First-principles data

Q: What does r2SCAN give for LiInO2 (space group I41/amd)?
A: The formation energy is -1.95 eV atom⁻¹.

Q: What does r2SCAN give for the Cd3TeS2 (100) surface (space group Fdd2)?
A: The surface energy is 0.36 J m⁻².

Task: estimate the r2SCAN+rVV10 result for a neutral Te-site vacancy in Ag2CdGeTe3Se (space group Cm) (Te-rich).
Answer: E_f 1.62 eV

Task: estimate the HSE06 result for Cd5TeS4 (space group I-4).
Answer: calculated band gap 1.90 eV
As measured, CdS0.8Te0.2 (alloy) has an optical gap of 2.0 eV (film, direct allowed transition, Tauc plot).